Task: estimate the r²SCAN result for ScZrRhZn (F-43m).
Answer: R(450 nm) 38 %, R(550 nm) 36 %, R(633 nm) 42 % and R(650 nm) 46 %

Task: estimate the r²SCAN result for tetragonal CaYCo₄Ge₄ (P4/mmm).
Answer: elastic stiffness C11 192 GPa, elastic stiffness C12 38.7 GPa, elastic stiffness C13 60.2 GPa, elastic stiffness C33 181 GPa, elastic stiffness C44 78.9 GPa and elastic stiffness C66 83.1 GPa

Task: estimate the r²SCAN result for monoclinic Ba₂GaSn₄ (P2₁/m).
Answer: ρλ along the worst axis 115 ×10⁻¹⁶ Ω m²

Task: estimate the r2SCAN+rVV10 result for hexagonal molybdenum(IV) telluride (P6̄m2).
Answer: molybdenum 4d occupation number per atom 5.4, occupied Mo 4d band center relative to the valence band maximum -2.27 eV, tellurium 5s occupation number per atom 1.8, occupied Te 5s band center relative to the valence band maximum -11.30 eV, tellurium 5p occupation number per atom 4.1 and occupied Te 5p band center relative to the valence band maximum -3.03 eV